We ran HISS on BaCuGe₃ [I4mm, No. 107] and found that its computed electronic band gap is 0.00 eV.
We ran HSE on GeSi₂ [P-3m1, No. 164] (+0.5% biaxial strain parallel to (0001)) and found that its computed direct gap E_g,dir is 1.813 eV.